First-principles data

Within HSE12, ordered YSc1.5Ga0.5N3 (space group #99) (pressurized to 5 GPa) is found to have a computed VBM–CBM gap of 1.54 eV.
ZnTiP2O8 (space group #12) was studied in DFT-PBEsol, where its computed VBM–CBM gap equals 2.27 eV.
Experiment gives unstrained SrSnO3 (perovskite, Pnma) an optical gap of 4.06 eV. tetragonal strontium stannate (space group #140) (uniaxially strained by -2.4% along [110]) was studied in DFT-HSE06, where its computed VBM–CBM gap equals 3.71 eV.
Experiment gives unstrained TiSi (Pnma) a band gap of 0 eV (metallic, no gap). FeB-type TiSi (space group Pnma) (+3% shear strain between [010] and [001]) was studied in DFT-PBEsol, where its computed VBM–CBM gap equals 0.00 eV.
In4Al2N5Sb (space group P3m1) was studied in HSE12, where its computed VBM–CBM gap equals 0.00 eV.
Within HSE06+D3, CS14 (space group #166) is found to have a computed VBM–CBM gap of 3.63 eV.
Within DFT-HSE06, Pb4Cd2Se3Te3 (space group Cm) (at 4.5 GPa) is found to have a computed VBM–CBM gap of 0.60 eV.
Y2MnZrS6 (space group #146) (+1.6% equibiaxial strain in (10-10), other strain components zero) was studied in DFT-HSE06, where its computed VBM–CBM gap equals 2.65 eV.
Ti3VC2P2 (space group #156) was studied in PBEsol+DMFT, where its computed VBM–CBM gap equals 0.00 eV.
Within rev-vdW-DF2, C3Te2 (space group #64) is found to have a computed VBM–CBM gap of 0.16 eV.
Within DD-RSH-CAM, Y2ZnSnO6 (space group C2/m) (at 5 GPa) is found to have a computed VBM–CBM gap of 5.77 eV.
Within GAM, Cd6Be2Se5Te3 (space group P3m1) (remark: doubtful: the gap is so narrow that the bands may be crossed or inverted) is found to have a computed VBM–CBM gap of 0.10 eV.